We ran DFT (r2SCAN) on La2MoC2 (P42/mnm, #136) and found that its plasma frequency is 2.27 eV, its RMS Fermi velocity is 2.76 ×10⁵ m/s, its resistivity–mean free path product (ρλ) is 28.8 ×10⁻¹⁶ Ω m², its lowest plasma frequency ω_p is 0.95 eV, its plasma frequency along the direction where it is highest is 2.69 eV and its resistivity–mean free path product along the best axis is 20.7 ×10⁻¹⁶ Ω m².

We ran DFT (r2SCAN) on UIn3 (Pm-3m, #221) and found that its plasma frequency is 4.86 eV, its RMS Fermi velocity is 7.33 ×10⁵ m/s and its resistivity–mean free path product (ρλ) is 16.5 ×10⁻¹⁶ Ω m².

We ran DFT (r2SCAN) on Zr4ZnP (P4/mcc, #124) and found that its plasma frequency is 3.12 eV, its RMS Fermi velocity is 3.09 ×10⁵ m/s, its resistivity–mean free path product (ρλ) is 17.0 ×10⁻¹⁶ Ω m², its lowest plasma frequency ω_p is 2.89 eV, its plasma frequency along the direction where it is highest is 3.53 eV and its resistivity–mean free path product along the best axis is 15.3 ×10⁻¹⁶ Ω m².

We ran DFT (r2SCAN) on Ti4CuC2 (Cmcm, #63) and found that its plasma frequency is 2.75 eV, its RMS Fermi velocity is 2.64 ×10⁵ m/s, its resistivity–mean free path product (ρλ) is 18.5 ×10⁻¹⁶ Ω m², its lowest plasma frequency ω_p is 1.90 eV, its plasma frequency along the direction where it is highest is 3.82 eV and its resistivity–mean free path product along the best axis is 9.96 ×10⁻¹⁶ Ω m².

When Y3RhGa3Ge2 (P-62m, #189) is calculated with DFT (r2SCAN), the plasma frequency is 2.88 eV, the RMS Fermi velocity is 5.10 ×10⁵ m/s, the resistivity–mean free path product (ρλ) is 31.6 ×10⁻¹⁶ Ω m², the lowest plasma frequency ω_p is 2.71 eV, the plasma frequency along the direction where it is highest is 3.20 eV and the resistivity–mean free path product along the best axis is 23.2 ×10⁻¹⁶ Ω m².

When Sc6HfIn (P4/mmm, #123) is calculated with DFT (r2SCAN), the plasma frequency is 2.09 eV, the RMS Fermi velocity is 2.08 ×10⁵ m/s, the resistivity–mean free path product (ρλ) is 26.0 ×10⁻¹⁶ Ω m², the lowest plasma frequency ω_p is 1.88 eV, the plasma frequency along the direction where it is highest is 2.44 eV and the resistivity–mean free path product along the best axis is 21.8 ×10⁻¹⁶ Ω m².

We ran DFT (r2SCAN) on LaAu2ZnGe (I-4m2, #119) and found that its plasma frequency is 4.73 eV, its RMS Fermi velocity is 6.58 ×10⁵ m/s, its resistivity–mean free path product (ρλ) is 15.3 ×10⁻¹⁶ Ω m², its lowest plasma frequency ω_p is 3.74 eV, its plasma frequency along the direction where it is highest is 5.15 eV and its resistivity–mean free path product along the best axis is 12.9 ×10⁻¹⁶ Ω m².

We ran DFT (r2SCAN) on Zr3AgZn2 (P4/mmm, #123) and found that its plasma frequency is 3.21 eV, its RMS Fermi velocity is 3.78 ×10⁵ m/s, its resistivity–mean free path product (ρλ) is 19.0 ×10⁻¹⁶ Ω m², its lowest plasma frequency ω_p is 2.87 eV, its plasma frequency along the direction where it is highest is 3.36 eV and its resistivity–mean free path product along the best axis is 16.8 ×10⁻¹⁶ Ω m².

When Ru4Rh4Pt (I4/mmm, #139) is calculated with DFT (r2SCAN), the plasma frequency is 5.80 eV, the RMS Fermi velocity is 4.41 ×10⁵ m/s, the resistivity–mean free path product (ρλ) is 7.24 ×10⁻¹⁶ Ω m², the lowest plasma frequency ω_p is 5.53 eV, the plasma frequency along the direction where it is highest is 6.30 eV and the resistivity–mean free path product along the best axis is 5.94 ×10⁻¹⁶ Ω m².

We ran DFT (r2SCAN) on Zr3InB (Pm-3m, #221) and found that its plasma frequency is 3.41 eV, its RMS Fermi velocity is 4.00 ×10⁵ m/s and its resistivity–mean free path product (ρλ) is 17.4 ×10⁻¹⁶ Ω m².

When V2CuGa (P4/mmm, #123) is calculated with DFT (r2SCAN), the plasma frequency is 3.93 eV, the RMS Fermi velocity is 4.33 ×10⁵ m/s, the resistivity–mean free path product (ρλ) is 14.9 ×10⁻¹⁶ Ω m², the lowest plasma frequency ω_p is 3.36 eV, the plasma frequency along the direction where it is highest is 4.18 eV and the resistivity–mean free path product along the best axis is 13.1 ×10⁻¹⁶ Ω m².

When Hf6CrAl2 (P-62m, #189) is calculated with DFT (r2SCAN), the plasma frequency is 1.96 eV, the RMS Fermi velocity is 2.00 ×10⁵ m/s, the resistivity–mean free path product (ρλ) is 28.0 ×10⁻¹⁶ Ω m², the lowest plasma frequency ω_p is 1.40 eV, the plasma frequency along the direction where it is highest is 2.76 eV and the resistivity–mean free path product along the best axis is 15.0 ×10⁻¹⁶ Ω m².

When BaNiSn3 (I4mm, #107) is calculated with DFT (r2SCAN), the plasma frequency is 4.02 eV, the RMS Fermi velocity is 6.44 ×10⁵ m/s, the resistivity–mean free path product (ρλ) is 20.9 ×10⁻¹⁶ Ω m², the lowest plasma frequency ω_p is 3.55 eV, the plasma frequency along the direction where it is highest is 4.24 eV and the resistivity–mean free path product along the best axis is 19.4 ×10⁻¹⁶ Ω m².

When SrLa2Ni4Ga2 (C2/m, #12) is calculated with DFT (r2SCAN), the plasma frequency is 3.10 eV, the RMS Fermi velocity is 3.52 ×10⁵ m/s, the resistivity–mean free path product (ρλ) is 19.4 ×10⁻¹⁶ Ω m², the lowest plasma frequency ω_p is 2.42 eV, the plasma frequency along the direction where it is highest is 3.90 eV and the resistivity–mean free path product along the best axis is 13.2 ×10⁻¹⁶ Ω m².

When MnNi12Ga3 (P4/mmm) is calculated with DFT (r2SCAN), the plasma frequency is 3.69 eV, the RMS Fermi velocity is 3.32 ×10⁵ m/s, the resistivity–mean free path product (ρλ) is 13.6 ×10⁻¹⁶ Ω m², the lowest plasma frequency ω_p is 3.15 eV, the plasma frequency along the direction where it is highest is 3.93 eV and the resistivity–mean free path product along the best axis is 11.8 ×10⁻¹⁶ Ω m².

We ran DFT (r2SCAN) on Sr2Pd3Sb (R-3m, #166) and found that its plasma frequency is 4.15 eV, its RMS Fermi velocity is 6.19 ×10⁵ m/s, its resistivity–mean free path product (ρλ) is 19.2 ×10⁻¹⁶ Ω m², its lowest plasma frequency ω_p is 3.48 eV, its plasma frequency along the direction where it is highest is 5.23 eV and its resistivity–mean free path product along the best axis is 13.6 ×10⁻¹⁶ Ω m².